Simulation summary

At the B3LYP-D4/C-PCM with no outer waters level, Hg(C$_{3}$H$_{4}$N$_{2}$)$_{2}$(H$_{2}$O)$_{2}$²⁺ (aq) (distorted seesaw, singlet, ligand bound by 2 ring N, protonated at ring N ×2; ligand, in any protonation state: pyrazole) shows a highest harmonic wavenumber of 3842 cm-1. According to B3LYP-D4/C-PCM with no outer waters, aqueous [GeCl(OH)2]⁻ (trigonal pyramidal, singlet) has a highest harmonic wavenumber of 3786 cm-1. At the B3LYP-D4/C-PCM with no outer waters level, [Ag(C$_{2}$H$_{2}$N$_{3}$)$_{2}$]⁻(aq) (linear, singlet, ligand bound by 2 ring N; ligand, in any protonation state: 1,2,4-triazole) shows a highest harmonic wavenumber of 3243 cm-1. At the B3LYP-D4/C-PCM with no outer waters level, [Fe(C$_{6}$H$_{4}$O$_{2}$)$_{3}$]3− in water (octahedral, sextet, ligand bound by 6 phenolic O; ligand, in any protonation state: catecholate) shows a highest harmonic wavenumber of 3182 cm-1.